{"formula": "MgDyLaBaSe2S3", "sg": "No. 36", "xc": "PBE", "remark": "4f levels left out", "calculated band gap [eV]": 1.34}
{"formula": "Cu3InI6", "sg": "P-31m", "xc": "HSE06", "calculated band gap [eV]": 0.08}
{"formula": "Fe3S4", "sg": "C2/m", "xc": "r²SCAN", "calculated band gap [eV]": 0.00}
{"formula": "Co6HfBP3", "sg": "No. 187", "xc": "r²SCAN", "calculated band gap [eV]": 0.00}